Calculated properties

When Al5Fe3 in P4/mmm, #123 is calculated with PET-OMat-S (machine-learned potential), the lowest optical-branch frequency at the BZ center (negative for an imaginary mode) is 131.9 cm^-1.
When Cu2O3 in Fdd2, #43 is calculated with SevenNet-l3i5 (machine-learned potential), the lowest optical-branch frequency at the BZ center (negative for an imaginary mode) is 108.9 cm^-1.